Calculated properties

Compound, Symmetry, System, Method, Remark, Result
single W adatom on β-Si3N4(10-10) with 4.5 NH2 and 4.5 NH per nm², -, before reaction with the surface, HSE06+D3(BJ)//r2SCAN+rVV10, the same calculation in r2SCAN+rVV10 missed its lab check; may include a change of the surface itself; rests on an intact structure that is metastable against reacting with the surface, "adatom binding energy Eb, free-atom reference (positive = bound) 1.21 eV"
ZnSe, No. 216, "(111) CTB, rotation-type twin, free-carrier density 10×10²⁰ e⁻/cm³", DFT-r2SCAN, not checked against measurements, fault energy per unit area 13.8 mJ/m²
tetragonal (P42/nmc) ZrO2 with Sr on 3.12% of the cation sites and compensating vacancies on 1.56% of the O sites, -, "clamped to the polar phase's (111) plane at 0% biaxial strain, in its own lowest orientation, one quasi-random Zr31SrO63 cell", HSE06 on r2SCAN+rVV10 geometries, not checked against measurements, "offset of the highest occupied level from that of the polar Pca2_1 film, aligned at the anions -0.03 eV; E_CBM − E_CBM(polar Pca21 film), aligned at the anions 0.45 eV"
CH₃CH₂CH₂CH₃ on Rh(111), -, -, r2SCAN+rVV10//rev-vdW-DF2, the same calculation in rev-vdW-DF2 missed its lab check; the slab's lower magnetic state isn't used, Ead (negative = bound) -0.75 eV; formation energy with CH₄(g) and H₂(g) as reference states 1.46 eV
α-cristobalite SiO₂(101) surface with 4.9 OCH₃/nm², -, "band of the rock of CH3 bonded to O (16 modes per cell), A_cell = 1.6 nm²", DFT-PBEsol, "not checked against measurements; rough, from few k-points", sum of the two in-plane components of the infrared intensity per cell 380 km/mol
non-crystalline In–Ga–Zn oxide with [In]:[Ga]:[Zn] = 1:3:2, -, "O atom (neighbours Ga at 1.85 Å (which has 4 O), Ga at 1.86 Å (3 O), In at 2.15 Å (5 O); 3.1 Å from the defect) at an O vacancy holding one H (charge 0; as H on metal; the missing O was bonded to 3 Ga; nearest metals Ga at 1.7 Å, Ga at 2.0 Å, Ga at 2.1 Å, Ga at 3.4 Å and Ga at 3.6 Å)", DFT-r2SCAN, a learned potential made the glass; this form is never the stable one in HSE06, s contribution to the local spin moment in the PAW sphere 0.007 electrons; np↑ − np↓ within the atomic PAW sphere 0.110 electrons
gaseous Mo(OMe)3, -, name: trimethoxomolybdenum, CCSD(T)//ωB97X-D3(BJ), not checked against measurements, vertical IP 7.61 eV; AEA 0.48 eV; VDE (anion) 0.56 eV
monoclinic HfO₂(1̄11) hydroxylated to 2.3 bridged and 2.3 terminal OH groups/nm², -, "surface O atom (bonded to Hf, and to Si of the adsorbate; accepting an H bond from O; level with the adsorbate-free surface's top heavy atom) beside the adsorbed product of the step O-H* + Si(nPr)Cl3 → O-Si(nPr)Cl2* + HCl, adsorbate coverage of 0.76 per nm²", r2SCAN ΔSCF on r2SCAN+rVV10 geometries, "its lab check passed, but had no case like this; the product may have lower forms", O 1s core-electron binding energy (CEBE) from the adsorbate-free substrate's vacuum level on a scale anchored to one measured line 535.27 eV; O 1s chemical shift referenced to the substrate's own O 1s line 0.07 eV; O 1s BE shift from the substrate line (initial-state part only) -0.46 eV; core-hole screening contribution to the O 1s BE shift relative to the substrate signal 0.53 eV
non-crystalline In–Ga–Zn oxide with [In]:[Ga]:[Zn] = 2:1:3, -, "O atom (bonded to 1 In and 3 Zn; 3.27 Å from the defect) at an O vacancy holding one H (charge -1; as H on metal; the missing O was bonded to 1 In and 2 Zn; nearest metals Zn at 1.9 Å, Zn at 2.2 Å, In at 2.4 Å, In at 2.8 Å and Zn at 3.1 Å)", HSE06 on r2SCAN geometries, "such values missed their lab check; a learned potential made the glass; it may ionize in a larger cell; metals trap two of the electrons, and in HSE06 such forms are almost never as stable as charge +1", oxygen-17 quadrupolar coupling C_Q -1.58 MHz
ligand exchange [MoOCl(OH)₃(H₂O)]⁻ + H⁺ + Cl⁻ → [MoOCl₂(OH)₂(H₂O)]⁻ + H₂O in water, -, -, LC-ωPBE-D3(BJ)/SMD//B3LYP-D4 with no outer waters and a literature proton hydration energy, "not checked against measurements, and ωB97M-V/SMD's mean absolute error on binding constants is 8.1 log units", log K at 25 °C 10.8
bare InP(110), -, "S atom (bonded to H and C, and to In of the surface) of intact adsorbed EtSH, coverage 0.68 per nm²", r2SCAN+rVV10, -, interatomic distance between bonded S and H atoms 1.35 Å; interatomic distance between bonded S and C atoms 1.83 Å; S–In(surf) bond length 2.73 Å; height h above the top non-H atom of the adsorbate-free slab 1.7 Å
pristine W(110), -, "1-hexene adsorbed, slab cell with a surface area of 1.13 nm²", RPBE//r2SCAN+rVV10, not checked against measurements, "molecular adsorption energy, E(surface + molecule) − E(surface) − E(molecule) -0.64 eV"
"Hf₀.₅Zr₀.₅O₂:In,Ta (3.12 and 3.12 cat%, respectively) in the monoclinic P21/c phase", -, "0 GPa, Hf₁₅Zr₁₅InTaO₆₄ quasirandom supercell, single configuration", r2SCAN+rVV10, not checked against measurements, energy relative to the polar orthorhombic Pca2_1 phase -36.2 meV per formula unit
aqueous [SrCl(OH)(H2O)5], -, "distorted pentagonal bipyramidal, singlet", ωB97M-V/SMD//B3LYP-D4 with no outer waters, -, partial charge on Sr from IAO population analysis 1.78 e; IAO atomic charge of the chlorine ligand -0.93 e; average IAO charge per water ligand -0.03 e; OH ligand charge (IAO) -0.72 e; max q_IAO(H) 0.427 e
Co(CO)3(NO) adsorbed on Co(0001), -, -, rev-vdW-DF2, "this method missed its lab check; a ligand is bound by another atom than usual; some starts fell apart, so it may be short-lived", "Ead (negative = bound) -2.89 eV; ΔEf (vs. Co(s), CH₄(g), H₂O(g), NH₃(g), H₂(g)) 5.71 eV"
"AlCl3 adsorbed on Si(111), with one H on each top Si atom", -, "coverage 0.87 per nm², intact", rev-vdW-DF2//r2SCAN+rVV10, not checked against measurements, E_ads (vs. ½ Al₂Cl₆) 0.01 eV
2H-WSe₂, -, substitutional H impurity at the Se site, r2SCAN+rVV10, this charge state isn't settled, Bader charge of the H atom in charge state -1 -0.40 e
pristine (001) facet of monoclinic-phase WO₃, -, "ordered monolayer of the carboxylic acid C3H6O2 (R-COOH → RCOO* + H*, R = ethyl, H* on a surface anion), packing density 1.84 molecules/nm², 1 per supercell", r2SCAN+rVV10 on rev-vdW-DF2 geometries, "not checked against measurements; protons moved, so the layer isn't quite the equation's product", reaction energy per molecule relative to the uncoated surface and gas-phase molecules (negative = favorable) -1.48 eV
bare Mo(110), -, "O atom (bonded to 3 Mo of the surface) of the adsorbed product of the step OH* → O* + H* (earlier: OH is adsorbed alone), coverage 0.89 per nm²", r2SCAN ΔSCF on r2SCAN+rVV10 geometries, not checked against measurements; the product may have lower forms, "work-function-corrected O 1s binding energy shift vs. O with 2 bonded H neighbours in H₂O vapour (Φ of the adsorbate-free surface added) -4.99 eV; initial-state contribution to ΔCEBE(O 1s) w.r.t. O bonded to 2 H in an isolated H₂O molecule, with the work function φ of the adsorbate-free slab added 1.09 eV; core-hole screening part of ΔEB(O 1s) relative to O coordinated by 2 H in H₂O(g), with the adsorbate-free work function Φ added -6.08 eV"
neutral Li atom interacting with a neutral Mg atom in vacuum, -, "lowest state found, referenced to the free atoms", scalar-relativistic Hartree-Fock, not checked against measurements, pair potential V(r) at r = 0.05 Å 7510.7 eV; pair potential V(r) at r = 0.07 Å 4828.8 eV; pair potential V(r) at r = 0.1 Å 2910.1 eV; pair potential V(r) at r = 0.125 Å 2057.7 eV; pair potential V(r) at r = 0.15 Å 1517.2 eV; pair potential V(r) at r = 0.2 Å 901.6 eV
α-Al₂O₃, No. 167, "Al vacancy defect, charge 0, spin 3/2, about C3 symmetry, nucleus: Al with 6 O at 1.85 to 1.97 Å, 4.0 Å from the atom with the most spin, mean of 3 alike", DD-PBE0 on HSE06 geometries, the ground state is unsure, ²⁷Al quadrupolar coupling constant 2.69 MHz; integrated spin magnetization in the atom's Voronoi volume 0.005 electrons
Ba–S bond in gas-phase BaS, -, -, ωB97M-V//ωB97X-D3(BJ), not checked against measurements, D_0 4.30 eV
Al₂SiO₅ (amorphous), -, one N2 molecule, r2SCAN on r2SCAN+rVV10 geometries, not checked against measurements; a learned potential made the glass; in some cells counted from a lower form of the glass, "E_sol (most stable site, vs. free gas, < 0 if bound, median of 5 cells) 0.40 eV"
the product complex of the gas-phase silylation Ru(MeCp)2 + SiH4 → Ru(MeCp)(SiH3) + MeCpH, -, singlet; MeCpH: 1-methylcyclopentadiene, ωB97X-D3(BJ), -, H–C distance (bond formed in the reaction) 1.10 Å; hydrogen-carbon bond order from Mayer analysis for the bond that the reaction forms 0.94